1. Hf$_{4}$ZnSnN$_{2}$ in P$\bar{6}$m2, S-for-N substitution (S$_\text{N}$), 1-in-8 replacement: GGA-PBEsol DOS within ~0.4 eV of E$_{F}$ 0.375 states/eV per atom
2. LaPd4P2 in P42/mnm, As substituting for P, 1 in 8: HSE DOS within ~0.4 eV of E$_{F}$ 0.416 states/eV per atom